DFT results

HSE06 gives alpha-Ti (P63/mmc) (+2% uniaxial strain along [0001], other dimensions held) a density of states within about 0.2 eV of the Fermi level of 0.579 states/eV per atom, a mean Fermi velocity of 4.116 10⁵ m/s, an energy relative to the unstrained cell of 5.305 meV/atom and a uniaxial stress, positive in tension of 4.884 GPa.

HSE06 predicts that the Cd-Cu compound CdCu (P6̄m2, hexagonal) has a density of states within about 0.2 eV of the Fermi level of 0.261 states/eV per atom and a mean Fermi velocity of 14.14 10⁵ m/s.

r²SCAN+SOC predicts that β-tungsten (ε_[110] = +1%, uniaxial) has a density of states within about 0.2 eV of the Fermi level of 0.334 states/eV per atom, an energy relative to the unstrained cell of 1.633 meV/atom and a uniaxial stress, positive in tension of 3.197 GPa.

HSE12 predicts that cubic Laves phase Cr₂Ti (shear strain of +3.38% between the [001] and [110] directions) has a density of states within about 0.2 eV of the Fermi level of 0.290 states/eV per atom, an energy relative to the unstrained cell of 4.595 meV/atom and a shear stress of 3.449 GPa.

HSE06 predicts that AuGe (gold germanide) (P6₃/mmc, hexagonal) has a density of states within about 0.2 eV of the Fermi level of 0.297 states/eV per atom and a mean Fermi velocity of 12.26 10⁵ m/s.

GGA-PBEsol predicts that Mg₂Ni₃Si (magnesium nickel silicide) (R3̄m, rhombohedral) has a density of states within about 0.2 eV of the Fermi level of 0.392 states/eV per atom.

v2-sregTM gives CaCu₂AlS₄ (calcium copper aluminum sulfide) (I4̄2m, tetragonal) (fixed CaAg₂AlS₄ cell) (remark: doubtful: the average over energy may be far from the value at the Fermi level itself, and can even change the other way) a density of states within about 0.2 eV of the Fermi level of 0.380 states/eV per atom.

SCAN gives Hf₂GaN (hafnium gallium nitride) (R3m, rhombohedral) (under 5 GPa pressure) a density of states within about 0.2 eV of the Fermi level of 0.313 states/eV per atom and a mean Fermi velocity of 5.655 10⁵ m/s.

MS0 gives the W-Rh compound W₃Rh (Pm3̄m, cubic) (fixed W₃Ag cell) a density of states within about 0.2 eV of the Fermi level of 0.960 states/eV per atom and a mean Fermi velocity of 5.867 10⁵ m/s.

r²SCAN predicts that ZrTiFe2 (P4/mmm) has a density of states within about 0.2 eV of the Fermi level of 0.250 states/eV per atom.

r²SCAN+D3(BJ)-ATM gives AuAg3 (I4/mmm) (-3% biaxial strain in the (001) plane) a density of states within about 0.2 eV of the Fermi level of 0.244 states/eV per atom, a mean Fermi velocity of 13.69 10⁵ m/s, an energy relative to the unstrained cell of 11.28 meV/atom and a mean in-plane stress, positive in tension of -3.761 GPa.

WC gives ZrScGe₂As₂ (P4mm, tetragonal) a density of states within about 0.2 eV of the Fermi level of 0.510 states/eV per atom.

LDA predicts that ReTaS₃Te (P3m1, trigonal) has a density of states within about 0.2 eV of the Fermi level of 0.855 states/eV per atom and a largest spin moment on one atom of 0.000 μB.

LDA gives VWS₃Te (P3m1, trigonal) a density of states within about 0.2 eV of the Fermi level of 0.495 states/eV per atom, a spin polarisation near the Fermi level of -31.35 % and a largest spin moment on one atom of 0.451 μB.

GGA-PBEsol gives TiNiGe (P-62m) (on the lattice of TiPdGe) a density of states within about 0.2 eV of the Fermi level of 0.701 states/eV per atom.

LDA predicts that AgSb₂Sn (P4mm, tetragonal) has a density of states within about 0.2 eV of the Fermi level of 0.556 states/eV per atom and a mean Fermi velocity of 8.402 10⁵ m/s.

r²SCAN+D3(BJ) predicts that Sr2GaSn (Amm2) has a density of states within about 0.2 eV of the Fermi level of 0.348 states/eV per atom and a mean Fermi velocity of 3.917 10⁵ m/s.

HSE06 predicts that Co₃Si (cobalt silicide) (P6₃/mmc, hexagonal) has a density of states within about 0.2 eV of the Fermi level of 0.478 states/eV per atom.

revTPSS predicts that Zr4RuCu (P4/mmm) has a density of states within about 0.2 eV of the Fermi level of 0.725 states/eV per atom.

r²SCAN+SOC predicts that the Ti-V-Nb compound TiVNb₆ (P4/mmm, tetragonal) (fixed TiVMo₆ cell) has a density of states within about 0.2 eV of the Fermi level of 1.418 states/eV per atom.

r²SCAN+rVV10 gives the Co-Rh-Al compound Co₂RhAl₃ (Cmmm, orthorhombic) (fixed Ru₂RhAl₃ cell) a density of states within about 0.2 eV of the Fermi level of 0.457 states/eV per atom.

r²SCAN gives TiAu4 (I4/m) (+2.4% biaxial strain in the (110) plane, other dimensions held) (remark: doubtful: the average over energy may be far from the value at the Fermi level itself, and can even change the other way) a density of states within about 0.2 eV of the Fermi level of 0.663 states/eV per atom.

vdW-DF-cx gives Ta3S2 (I4/mmm) a density of states within about 0.2 eV of the Fermi level of 0.529 states/eV per atom.

TM gives the Mg-Ag compound Mg₅Ag₃ (Cmmm, orthorhombic) a density of states within about 0.2 eV of the Fermi level of 0.283 states/eV per atom.

HSE06 gives the La-Zn-Ga compound La₂ZnGa (Pmm2, orthorhombic) a density of states within about 0.2 eV of the Fermi level of 0.839 states/eV per atom and a mean Fermi velocity of 2.872 10⁵ m/s.

rVV10 gives Zr₂SSe₂Te (Cm, monoclinic) (ε_[010] = -1%, uniaxial) a density of states within about 0.2 eV of the Fermi level of 0.123 states/eV per atom, an energy relative to the unstrained cell of 0.769 meV/atom and a uniaxial stress, positive in tension of -0.822 GPa.

rev-vdW-DF2 predicts that SrPdAuSi₂ (strontium palladium gold silicide) (I4̄m2, tetragonal) (ε_[110] = -2.4%, uniaxial) has a density of states within about 0.2 eV of the Fermi level of 0.454 states/eV per atom, an energy relative to the unstrained cell of 2.906 meV/atom and a uniaxial stress, positive in tension of -2.120 GPa.

OFR2 gives the Nb-Ni compound NbNi₅ (Cmmm, orthorhombic) a density of states within about 0.2 eV of the Fermi level of 0.875 states/eV per atom.

HSE06 gives Pt2Mo-type Ni₂V (ε_[001] = +2%, uniaxial) a density of states within about 0.2 eV of the Fermi level of 0.592 states/eV per atom, a mean Fermi velocity of 5.034 10⁵ m/s, an energy relative to the unstrained cell of 3.219 meV/atom and a uniaxial stress, positive in tension of 4.649 GPa.

r²SCAN+SOC predicts that TaTiSi2As2 (P4mm) has a density of states within about 0.2 eV of the Fermi level of 0.258 states/eV per atom.

GGA-PBEsol gives La₂PtTe (lanthanum platinum telluride) (R3̄m, rhombohedral) a density of states within about 0.2 eV of the Fermi level of 0.571 states/eV per atom and a mean Fermi velocity of 3.042 10⁵ m/s.

HSE06 predicts that V2IrC (R-3m) has a density of states within about 0.2 eV of the Fermi level of 0.545 states/eV per atom and a mean Fermi velocity of 4.134 10⁵ m/s.